{"compound": "KTcS4", "space_group": "I41/a", "method": "r²SCAN", "formation energy [eV/atom]": -0.59}
{"compound": "AlB2-type tantalum diboride", "space_group": "P6/mmm", "lab value": "formation enthalpy -209.2 kJ/mol, or -0.72274 eV/atom (298 K)", "method": "LDA", "remark": "doubtful: it includes the strain energy of another functional's geometry", "formation energy [eV/atom]": -0.78}